Computed values

When BiCo3O8 (space group C2/m) is calculated with r2SCAN+U shifted to the HSE06 gap, the calculated onset above band gap is 0.10 eV, the onset of direct absorption at 10 per μm is 2.71 eV, the direct absorption at 589 nm is 0.00 per μm and the efficiency of an ideal solar cell 0.5 μm thick by direct absorption is 12.9 %.

We ran r²SCAN on BaGeSnZn$_2$ (space group I4mm, tetragonal) and found that its unscreened plasma energy of free electrons is 3.44 eV, its least unscreened plasma energy over polarisations is 2.66 eV, its lowest plasmon is 12.12 eV, its sunlight absorbed by an opaque piece is 45 %, its daylight through a 10 nm film is 19 % and its width of hyperbolic range is 0.00 eV.